Computed values

orthorhombic ordered CaMgSe₁.₅S₀.₅ [Amm2] was studied in r2SCAN (remark: doubtful: the cell and its end members may not have kept one structure), where its enthalpy of mixing ΔH_mix from the Cmcm end members CaMgS₂ and CaMgSe₂ equals 5.407 meV/atom.